Calculated properties

Formula	Symmetry	System	Method	Remark	Result
Cd4S3Se	Cm	-	DFT-PBEsol	-	calculated density 5.058 g cm⁻³; average distance from each atom to its closest neighbor 2.540 Å; a-axis lattice constant 15.40 Å; cell parameter along the b axis 4.174 Å; lattice constant c 7.228 Å; ∠(a, c) of the conventional cell 118.0 °
LaMg4Si3	P4/mmm	neutral H_i, simulation box of 32 atoms	PBE+D3(BJ)	-	density of states within about 0.4 eV of the Fermi energy 0.236 states/eV per atom
bismuth oxyselenide	I4/mmm	N_O, substituted fraction x = 1/10	DFT-PBE	doubtful: the moment doesn't fit the electron count, so bands are partly filled on this k-mesh	computed largest energy gap near the Fermi level 0.509 eV; computed HOMO-LUMO gap 0.000 eV
RuNiAl2	P4/mmm	neutral Al vacancy, 32-atom cell	DFT-PBEsol	-	density of states within about 0.4 eV of the Fermi energy 0.479 states/eV per atom
Sr2ZrTiO6	I4/m	-	DFT-r2SCAN	-	a-axis lattice constant 5.642 Å; lattice constant c 8.104 Å; calculated density 5.281 g cm⁻³; average distance from each atom to its closest neighbor 2.107 Å; minimum nearest-neighbour distance 1.964 Å
Nb2VSi6	C222	-	DFT-PBEsol	-	a-axis lattice constant 4.676 Å; cell parameter along the b axis 8.187 Å; lattice constant c 6.487 Å; calculated density 5.420 g cm⁻³; average distance from each atom to its closest neighbor 2.518 Å; minimum nearest-neighbour distance 2.499 Å
CuGaSSe	Cc	(010) surface, 11.5 Å film	SevenNet-l3i5 (machine-learned potential)	-	specific surface energy 0.37 J/m^2
GaAl2P3(100) surface	Imm2	film thickness 3.9 Å	BLYP+D3(BJ)	doubtful: it includes the strain energy of another functional's geometry	specific surface energy 1.08 J/m^2
In3PAsSb(010) surface	Cm	film thickness 6.5 Å	PW91	-	electron affinity χ 4.40 eV
ScCu2N2I	P-6m2	neutral N vacancy, 24-atom cell	rev-vdW-DF2	-	density of states within about 0.4 eV of the Fermi energy 0.480 states/eV per atom
CdHgZnTe3	Cm	(010) surface, 9.2 Å film	HSE06@PBE	-	computed Eg (direct) 1.785 eV
WMoS2Se2	P3m1	neutral v_S (site 1 of 4), 36-atom cell, chemical potentials of the pure elements	DFT-PBE	doubtful: it includes the strain energy of another functional's geometry	ΔEf 2.95 eV
MnP-type cobalt monophosphide(100) surface	-	film thickness 12.5 Å	DFT-r2SCAN	-	density of states within about 0.2 eV of the Fermi energy 0.483 states/eV per atom
SnGeSiN4	Pm	Ga_Ge (site 1 of 2), substituted fraction x = 1/4	LAK	-	total spin moment per cell 1 μB; maximum local spin moment 0.364 μB
GaAl3O6	R3	Sn substituting for Ga, 1 in 4	PW91	doubtful: it includes the strain energy of another functional's geometry	ΔE_sub 3.31 eV
Ca4BiSbO	Cmcm	-	DFT-PBE	-	mean atomic volume 26.5 A^3/atom